First-principles data

[the relaxation of a second structure type (r²SCAN+rVV10)] chalcopyrite AgInS2 in I-42d: calculated change in the Kohn–Sham gap on adopting the α-NaFeO₂ structure type = -0.44 eV, volumetric change ΔV/V on adopting the α-NaFeO₂ structure type = -19.0 %
[the relaxation of a second structure type (r²SCAN+rVV10)] CaSnP₂ in I4̄2d, No. 122: calculated change in the Kohn–Sham gap on adopting the α-NaFeO₂ structure type = -1.51 eV, volumetric change ΔV/V on adopting the α-NaFeO₂ structure type = -16.0 %